DFT results

1. Bi2HgSrCs2 (Pmc21): r2SCAN meta-GGA computed E_gap 0.26 eV
2. CuCa2Se3 (P63/mcm): r2SCAN meta-GGA net spin moment 0.17 μ_B/atom
3. NiMgH4 (I4/mcm): r2SCAN meta-GGA formation energy -0.02 eV per atom
4. Ti4ZnN2 (Cmcm), (023) surface: r2SCAN meta-GGA work function φ 3.63 eV